First-principles data

- bulk AlAs (F-43m) in which 1.56% of the arsenic sites are occupied by carbon (impurity density 3.4×10²⁰ cm⁻³), periodic array of neutral dopants, at the undoped r2SCAN lattice, site symmetry -43m: r2SCAN meta-GGA (remark: not checked against measurements) mean C nearest-neighbour bond length 2.024 Å, magnitude of the C off-centring from the lattice site 0.00 Å, average nearest-neighbor distance of the replaced atom in the undoped crystal 2.459 Å